Compound & Space group & System & Functional & Result \\
\hline
In$_{2}$MnHf$_{2}$S$_{6}$ & C2/m & - & r2SCAN & mean nearest-neighbour (NN) distance of hafnium for a coordination number of 6 2.543 Å \\
perovskite lanthanum indate & - & Na substituting for In, 1 in 8 & r2SCAN & lattice parameter a 5.969 Å; unit-cell parameter b 8.257 Å; unit-cell parameter c 5.728 Å; ⟨d$_{NN}$⟩ (dopant site, 6-fold coordination) 2.274 Å; volumetric strain based on volume per atom 0.288 % \\